First-principles data

silver(I) selenide (Ag$_{2}$Se) (I4/mmm) by PBEsol (remark: without LO-TO splitting) => highest zone-center phonon 79 cm⁻¹
AgInO (P$\bar{4}$2m) by r²SCAN => formation energy -0.30 eV per atom